First-principles data

Within MACE-MPA-0 (machine-learned potential), a (100) slab of Cd₃Hg₂SeTe₄ (Imm2) (t_film = 6.8 Å) is found to have an E_surf of 0.15 J/m2.